a-InGaZnO<sub>4</sub> cooled at a rate of 270 × 10¹² K/s, O atom (bonded to 1 In, 2 Ga and 1 Zn; to 1 In and 2 Ga without the defect; 3.36 Å from the defect) at an O vacancy holding two H (charge +2; as one H on metal and a hydroxyl; the missing O was bonded to 2 In, 1 Ga and 1 Zn; nearest metals Ga at 1.7 Å, Zn at 2.2 Å, In at 2.3 Å, In at 2.3 Å and In at 3.7 Å) by r²SCAN (remark: not checked against measurements; a learned potential made the glass; without the cell's charged background, about 0.2 eV higher per unit of positive charge; with the core hole its sign may differ) -> initial-state O 1s binding-energy shift (relative to its element's mean in the defect-free film) 0.32 eV, initial-state O 1s binding-energy shift (relative to the same atom without the defect) 0.23 eV